formula & symmetry & case & method & remark & result \\
\hline
rhombohedral B$_4$C & R$\bar{3}$m & - & rev-vdW-DF2 & - & highest phonon frequency, without LO-TO splitting 1720 cm-1; zero-point energy 0.136 eV/atom; vibrational entropy at 298 K per mole of formula units 26.8 J/(mol K) \\
isolated neutral Ne–Cu atom pair & - & lowest electronic state found, relative to the separate atoms & scalar-relativistic r²SCAN & not checked against measurements & interaction energy (1 Å apart) 43.17 eV; interaction energy (1.1 Å apart) 25.70 eV; interaction energy (1.2 Å apart) 15.29 eV; interaction energy (1.3 Å apart) 9.146 eV; interaction energy (1.4 Å apart) 5.528 eV; interaction energy (1.5 Å apart) 3.394 eV \\
beta-Si3N4 & P63/m & Mg on Si's site next to O on N's site, charge 0, spin 1/2, on the N site with 3 Si at a mean 1.74 Å, about C1 symmetry, nucleus: Mg with 3 N at 1.91 to 2.00 Å and 1 O at 1.96 Å, part of the defect, 2.0 Å from the atom with the most spin & r²SCAN on HSE06 geometries & - & net spin on the atom (in its Voronoi cell) -0.002 electrons \\
Ge interstitial in a-Si$_3$N$_4$ & - & charge +4, mean over cells' lowest sites & r2SCAN & this method missed its lab check; a learned potential made the glass; the guest binds to a flaw of the glass in some cells & distance from Ge to its nearest atom 1.80 Å \\
polar orthorhombic (Pca21) Hf0.5Zr0.5O2 with Mo on 12.5% of the cation sites and compensating vacancies on 6.25% of the cation sites & - & stress-free, one quasi-random Zr14Hf12Mo4O64 cell & LDA & not checked against measurements & lattice constant a 5.228 Å; lattice constant b 4.952 Å; lattice constant c 5.002 Å \\
(111) surface of cubic bixbyite In$_2$O$_3$, initially clean, after substitution of 2 F for each of 10.1 O atoms per nm² & - & reaction O(surface) + F2(g) → 2 F(surface) + 1/2 O2(g), 1.78 nm² cell & HSE06//r²SCAN+rVV10 & not checked against measurements; a rebuilt layer, which a real surface needn't reach & mean reaction energy (from zero up to this coverage) -4.40 eV \\
antipolar o-Hf$_{0.5}$Zr$_{0.5}$O$_2$ (Pbca) containing 6.25% La and 6.25% Y on a cation basis plus compensating V_O on 3.12% of the O sublattice & - & stress-free, one quasi-random Hf14Zr14La2Y2O62 cell & r²SCAN+rVV10 & - & volume per cation site 34.37 Å³ \\
a free-standing (101) film of 8 cation layers cut from polar orthorhombic (Pca21) Hf0.5Zr0.5O2 & - & polar axis c, Hf and Zr in alternate planes, with 1 H2O taken up on each face per 37 Å² cell & r²SCAN+rVV10 & not checked against measurements; it may have no barrier to the lower form; only metastable & polar displacement in the film's middle as a share of the bulk's (along the bulk's direction) 51 %; polar displacement of the cations relative to the anions in the film's middle (in-plane magnitude) 0.154 Å; polar displacement of the cations relative to the anions in the film's middle (toward the positive face) 0.055 Å \\
gas-phase electron-impact dissociative ionization SO$_2$ + e⁻ → O⁺ + SO + 2e⁻ & - & - & CCSD(T)//ωB97X-D3(BJ) & not checked against measurements & thermochemical threshold energy at 0 K 19.02 eV \\
reaction AlCpCl2* → AlCpCl* + Cl* on Al/Ni-terminated NiAl(110) & - & - & harmonic transition-state theory on r²SCAN+rVV10//rev-vdW-DF2 & the same calculation in rev-vdW-DF2 missed its lab check on barriers & log10 of the forward rate constant in s⁻¹ (200 °C) 9.6; log10 of the forward rate constant in s⁻¹ (300 °C) 10.2; log10 of the forward rate constant in s⁻¹ (400 °C) 10.6; log10 of the backward rate constant in s⁻¹ (300 °C, per site at unit coverages) 10.8; log10 of the reaction probability per collision from the gas (300 °C) 0.0 \\
gas-phase reaction Mo(NtBu)2Me2 → Mo(NtBu)2Me + Me & - & - & ωB97M-V//PBE0-D3(BJ) & - & bond dissociation enthalpy at 298 K 289.0 kJ/mol; Gibbs energy of reaction at 298 K and 1 bar 239 kJ/mol; Gibbs energy of reaction at 500 K and 1 bar 205 kJ/mol; Gibbs energy of reaction at 700 K and 1 bar 171 kJ/mol \\
amorphous In-Ga-Zn oxide (In:Ga:Zn = 10:1:1) & - & O atom (bonded to 3 In; 3.81 Å from the defect) at interstitial H (charge +1; as a hydroxyl; nearest metals In at 2.6 Å, In at 2.7 Å, In at 2.8 Å, Ga at 3.0 Å and In at 3.2 Å) & LAK on r²SCAN geometries & such values missed their lab check; a learned potential made the glass & quadrupole coupling C_Q of ¹⁷O 4.56 MHz \\
bare Ru(0001) versus methylated amorphous SiO2 (a model of SiOCH), with 2.8 Si-CH3 and 1.4 OH per nm² & - & initial uptake of bis(ethylcyclopentadienyl)ruthenium after the inhibitor 2,2,6,6-tetramethyl-3,5-heptanedione (enol) (100 Pa; a full layer wherever it stays), precursor at 10 Pa & transition-state theory on rev-vdW-DF2//r²SCAN+rVV10 (no better than guessing on published processes) & this method missed its lab check on sticking probabilities; first steps on ideal surfaces, not a film's selectivity; one patch of a glass that a learned potential made; the slab may have a lower form; this approach missed its lab check on selectivity; uptake on Ru(0001) is rough; uptake on SiOCH may be too high & log10 of the uptake rate on Ru(0001) over that on SiOCH (250 °C) 1.8; log10 of the uptake rate on Ru(0001) over that on SiOCH (350 °C) 0.7 \\
fcc VH$_2$ & - & - & r²SCAN+rVV10//rev-vdW-DF2 & not checked against measurements & harmonic free energy of formation at 200 °C (from solid V and H2 gas at 1 bar) 0.011 eV/atom; harmonic free energy of formation at 300 °C (from solid V and H2 gas at 1 bar) 0.062 eV/atom; harmonic free energy of formation at 400 °C (from solid V and H2 gas at 1 bar) 0.112 eV/atom \\
α-cristobalite SiO2(101) with 4.9 single silanols per nm² & - & surface O atom (bonded to Si; accepting an H bond from N, accepting an H bond from O; 0.4 Å below the adsorbate-free surface's top heavy atom) beside reacted Sn(iPr)(NMe2)3 (turned into C9H27N3Sn (with H2 from the slab, on O)), coverage 0.61 per nm² & r²SCAN+rVV10 & other products may be lower & bond length O-Si 1.58 Å; hydrogen-bond length from H to its acceptor (accepted from O) 1.77 Å; hydrogen-bond length from H to its acceptor (accepted from N) 1.60 Å \\
a-InGaZnO$_4$ cooled at a rate of 270 × 10¹² K/s & - & O atom (neighbours Ga at 1.84 Å (which has 3 O), Ga at 1.89 Å (4 O), In at 2.19 Å (5 O); 2.79 Å from the defect) at an O vacancy (charge +1; the missing O was bonded to 1 In, 1 Ga and 2 Zn; nearest metals Ga at 1.8 Å, In at 2.1 Å, Zn at 2.3 Å, Zn at 2.5 Å and In at 3.6 Å) & HSE06 on r²SCAN geometries & not checked against measurements; a learned potential made the glass; this form is never the stable one in HSE06 & isotropic ¹⁷O hyperfine coupling -61.8 MHz; principal ¹⁷O hyperfine value (smallest in size) -53.2 MHz; principal ¹⁷O hyperfine value (middle in size) -53.8 MHz; principal ¹⁷O hyperfine value (largest in size) -78.4 MHz \\